At the r2SCAN+rVV10 level, Bi substituting for Ag in alpha′-Ag3In (Pm-3m) (1 in 24) (remark: doubtful) shows a ΔE_sub of 0.87 eV.
At the r2SCAN meta-GGA level, a Zr_Ca center in tetragonal SrCaSi₄ (No. 119) (1-in-5 replacement) shows a ΔE_sub of 0.72 eV.
According to PET-OMat-S (machine-learned potential), a Si_Al center (3-fold site) in triclinic La₃Al₂I₂ (No. 2) (1-in-8 replacement) has a ΔE_sub of -0.71 eV.
At the HSE06 hybrid DFT level, Ge substituting for Ga in MgGaAlO4 (C2/m) (1 in 6) shows a ΔE_sub of 3.22 eV.
According to mBEEF, a W_Mo center (site 1 of 3) in triclinic Mo₃VS₃Te₅ (No. 1) (1-in-6 replacement) (remark: doubtful: it includes the strain energy of another functional's geometry) has a ΔE_sub of 0.45 eV.
According to PET-MAD-S 1.6 (machine-learned potential), a C_S center (site 4 of 4) in trigonal Ta₂CuS₄ (No. 156) (1-in-16 replacement) (remark: doubtful: it includes the strain energy of another functional's geometry) has a ΔE_sub of 3.32 eV.
According to rev-vdW-DF2, a Lu_La center in orthorhombic LaInOSe₂ (No. 39) (1-in-8 replacement) (remark: doubtful: it includes the strain energy of another functional's geometry) has a ΔE_sub of 0.47 eV.
According to DFT (PBEsol), a W_Mo center in rhombohedral Ti₃Mo₃Al₂ (No. 155) (1-in-12 replacement) has a ΔE_sub of 0.27 eV.